According to GGA-PBEsol, Sn$_{4}$PbGeSi$_{2}$ (Cm) (under biaxial strain of -1.5% in the (001) plane) has a cell volume per atom of 29.1 Å³/atom. According to PET-OMat-S (machine-learned potential), NaLiAg2HfS4 (P-42m) (+2% biaxial strain in the (001) plane) has a cell volume per atom of 25.9 Å³/atom. At the PET-MAD-S 1.6 (machine-learned potential) level, NaCd2InSe2S2 (Fmm2) shows a cell volume per atom of 27.6 Å³/atom. According to r²SCAN, Sr$_{2}$STe (R$\bar{3}$m) has a cell volume per atom of 32.4 Å³/atom. According to r2SCAN+SOC, CdPbSe$_{2}$ (P4/mmm) has a cell volume per atom of 26.2 Å³/atom. According to r²SCAN, AgScSe$_{2}$ (R$\bar{3}$m) has a cell volume per atom of 26.4 Å³/atom. According to GGA-PBEsol, KLaHgBr$_{6}$ (P312) (P = 1 GPa) has a cell volume per atom of 34.4 Å³/atom. At the MACE-MPA-0 (machine-learned potential) level, Mg3CdO4 (Pmmm) shows a cell volume per atom of 10.8 Å³/atom.